We ran PBEsol on the band of the umbrella of GeH3 bonded to Si (2 modes per cell) at the reacting site after the step Ge2H6(g) → GeH3* + GeH3* (at the two atoms of one dimer (bare Si and bare Si)) on Si(001)-2×1 with adsorbed H on all spectator sites (in-plane cell area of 2.4 nm²) (remark: not checked against measurements; the product may have lower forms) and found that its infrared intensity (per cell, field normal to the surface) is 130 km/mol.